* Ta2O5 (amorphous), reaction Ta-O + H2 → Ta-H + H-O of one molecule with one Ta-O bond, at one 1.98 Å bond picked for a low transition state and for a low product, with the attacked Ta bonded to 5 O, and the leaving O to 2 Ta at an angle of 105° to the bond, with the molecule beside it, before it reacts: r2SCAN+rVV10 (remark: a learned potential made the glass) Bader charge of the attacked Ta 2.93 e, Bader charge of the leaving O -1.17 e, Bader charge of the molecule's attacking H -0.03 e, Bader charge of the transferred H 0.05 e